Calculations on VCr2 in Fd-3m with SG4 yield a softest optical mode frequency at q = 0 (negative if unstable) of 210.2 1/cm.